At the PBEsol level, BiVAs2Cl2 [P-6m2] shows a net magnetic moment μ of 0.14 Bohr magnetons per atom.
According to LDA, MnPt<sub>4</sub> [I4/mmm] has a net magnetic moment μ of 0.74 Bohr magnetons per atom.
According to PBEsol, SrFeNC₂ [P4/mmm, tetragonal] has a net magnetic moment μ of 0.16 Bohr magnetons per atom.
At the PBE level, RbCuMnS<sub>2</sub> [I-4m2] (-4.5% (001) biaxial strain) shows a net magnetic moment μ of 1.00 Bohr magnetons per atom.
At the PBEsol level, MnZnS2 [Cm] (+0.75% biaxial strain in the (001) plane) shows a net magnetic moment μ of 0.00 Bohr magnetons per atom.
At the r²SCAN level, Na<sub>3</sub>Mn<sub>2</sub>O<sub>4</sub> [Fddd] shows a net magnetic moment μ of 1.00 Bohr magnetons per atom.
At the r²SCAN level, Mn<sub>6</sub>WO<sub>12</sub> [R-3] shows a net magnetic moment μ of 1.26 Bohr magnetons per atom.
At the PBEsol level, Ti2W2Co5Ni [P4/mmm] shows a net magnetic moment μ of 0.51 Bohr magnetons per atom.
At the r²SCAN level, Zn<sub>2</sub>CrMn<sub>2</sub>O<sub>8</sub> [Pmn2<sub>1</sub>] shows a net magnetic moment μ of 0.61 Bohr magnetons per atom.
According to PBE+D3(BJ), VPtTe<sub>4</sub> [P2/m] (under biaxial strain of -3% in the (001) plane, other dimensions fixed) has a net magnetic moment μ of 0.27 Bohr magnetons per atom.
According to r²SCAN, MgTi<sub>2</sub>O<sub>4</sub> spinel [Fd-3m] (+2% (001) biaxial strain) has a net magnetic moment μ of 0.28 Bohr magnetons per atom.
According to r²SCAN, K<sub>2</sub>MgNiF<sub>6</sub> [P4/mmm] has a net magnetic moment μ of 0.00 Bohr magnetons per atom.